Simulation summary

Q: What does B2GP-PLYP-D3(BJ)//ωB97X-D3(BJ) give for the gas-phase dissociative electron attachment e⁻ + GaH2(OiPr) → GaH2 + OiPr⁻ (remark: not checked against measurements)?
A: The thermochemical threshold energy at 0 K is 2.41 eV.

Task: estimate the ωB97M-V//ωB97X-D3(BJ) result for the gas-phase dissociative ionization e⁻ + BCl2(OiPr) → BCl2 + OiPr⁺ (rearranged) + 2 e⁻ (remark: not checked against measurements).
Answer: thermochemical threshold energy at 0 K 11.52 eV

Q: What does ωB97M-V//ωB97X-D3(BJ) give for the formation of the SnHBr2⁺/H⁻ ion pair in electron collisions with free SnH2Br2 molecules (remark: not checked against measurements)?
A: The thermochemical threshold energy at 0 K is 10.18 eV.

Task: estimate the PBE0-D3(BJ)//ωB97X-D3(BJ) result for the CF3⁺ + CF3C(O)OCO + 2e⁻ fragmentation channel of gas-phase (CF3CO)2O under electron impact (parent molecule: trifluoroacetic anhydride).
Answer: thermochemical threshold energy at 0 K 12.69 eV

Task: estimate the r2SCAN-D4//ωB97X-D3(BJ) result for the gas-phase electron-impact dissociative ionization BCl(OH) + e⁻ → Cl⁺ + B(OH) + 2e⁻ (remark: not checked against measurements).
Answer: thermochemical threshold energy at 0 K 16.57 eV

Task: estimate the ωB97M-V//ωB97X-D3(BJ) result for the gas-phase ion-pair formation e⁻ + BH(NMe2)2 → BH(NMe2)⁺ + NMe2⁻ + e⁻ (remark: not checked against measurements).
Answer: thermochemical threshold energy at 0 K 10.64 eV

Q: What does ωB97M-V//ωB97X-D3(BJ) give for gas-phase negative ion formation via e⁻ + SeO2F2 → SeO2F⁻ + F (remark: not checked against measurements)?
A: The thermochemical threshold energy at 0 K is -1.06 eV.

Task: estimate the PBE0-D3(BJ)//ωB97X-D3(BJ) result for the gas-phase dissociative electron attachment e⁻ + (SiMe2OMe)2O → CH3OSi(CH3)2OSi(CH3)2OCH2⁻ (rearranged) + H (parent molecule: 1,3-dimethoxytetramethyldisiloxane) (remark: not checked against measurements).
Answer: thermochemical threshold energy at 0 K 2.50 eV